Formula & Symmetry & Case & Theory & Density of states within about 0.4 eV of the Fermi energy [states/eV per atom] \\
\hline
MgCu4Bi & No. 216 & Sn-for-Bi substitution, 1 in every 4 substituted & optB88-vdW & 0.297 \\